Simulation summary

Si, Fe_i-Al_Si pair, charge +1, spin 2, about Cs symmetry, nucleus: Si with 3 Si at 2.35 to 2.36 Å, 1 Al at 2.46 Å and 1 Fe at 2.80 Å, 2.8 Å from the atom with the most spin | HSE | net unpaired spin inside the atomic Voronoi polyhedron 0.020 electrons | s contribution to the site's PAW-sphere spin magnetisation 0.004 electrons | Np↑ − Np↓ in the atom's PAW sphere 0.007 electrons | d-projected spin magnetization within the atom's PAW sphere 0.001 electrons